Computed values

At the PET-MAD-S 1.6 (machine-learned potential) level, SnGe3Te4 (space group C2/m) shows a ΔHf of -0.07 eV atom⁻¹.
At the PBEsol level, SnSiO4 (space group Cmmm) shows a ΔHf of -2.15 eV atom⁻¹.
At the PBE level, Mg6WSO12 (space group R-3) (remark: doubtful: it includes the strain energy of another functional's geometry) shows a ΔHf of -2.25 eV atom⁻¹.
According to r2SCAN, TiSiO4 (space group Cmmm) has a ΔHf of -3.04 eV atom⁻¹.